xanthoconite Ag3AsS3 ([001] axis strained uniaxially by -2%) was studied in PBE+D3, where its mh* (harmonic average over directions) equals 1.341 m_e.
Within DFT-LDA, ScAlO3 (#146) (biaxially strained by -0.5% in the (0001) plane) (remark: doubtful) is found to have a mh* (harmonic average over directions) of 3.434 m_e.
Within GGA-PBEsol, TiS2 (#122) (0.5 GPa) (remark: doubtful) is found to have a mh* (harmonic average over directions) of 1.959 m_e.
Within r²SCAN, SnGeSi2O8 (P3) is found to have a mh* (harmonic average over directions) of 2.555 m_e.
HfSi3C4 (#156) was studied in GGA-PBE, where its mh* (harmonic average over directions) equals 0.411 m_e.
Within r²SCAN, ordered Mg0.5Zn0.5O (#156) ((10-10) biaxial strain, ε∥ = -3%, ε⊥ = 0) is found to have a mh* (harmonic average over directions) of 1.286 m_e, a strain energy of 24.88 meV/atom and an average of the two in-plane principal stresses (tension taken as positive) of -15.02 GPa.
Within DFT-LDA, RbPbI2Br (#47) (2 GPa) is found to have a mh* (harmonic average over directions) of 0.264 m_e.
A free-standing 2D crystal of HfSSe (ε_biax = +1.5% in plane) was studied in rSCAN, where its mh* (harmonic average over directions) equals 0.234 m_e, its strain energy equals 4.948 meV/atom and its mean normal membrane stress (tension positive) equals 1.373 N/m.
Ba2InGaO4F2 (I4/mmm) was studied in DFT-LDA (remark: doubtful), where its mh* (harmonic average over directions) equals 0.991 m_e.
Within PBEsol+U, BaPbHf2O6 (#25) (remark: doubtful) is found to have a mh* (harmonic average over directions) of 1.560 m_e.
TiSiO4 (#3) was studied in r²SCAN (remark: doubtful), where its mh* (harmonic average over directions) equals 2.095 m_e.
Within PW91, GaAlO3 (R3c) (-1% biaxial strain in the (0001) plane) is found to have a mh* (harmonic average over directions) of 1.447 m_e.